silanol-terminated SiO2 (α-cristobalite, (101) face) with 4.9 single ≡Si–OH sites per nm², V atom (in C9H22O4V; bonded to 4 O, and to O of the surface) of the adsorbed product of the step O-H* + VO(OiPr)3 → O-V(OH)(OiPr)3*, coverage 0.61 per nm²; PBEsol ΔSCF on r²SCAN+rVV10 geometries (remark: not checked against measurements; the product may have lower forms; less sure for a transition metal in a compound); core-level V 2p3/2 binding-energy shift (relative to V bonded to 4 O in gaseous VO(OiPr)3) 0.80 eV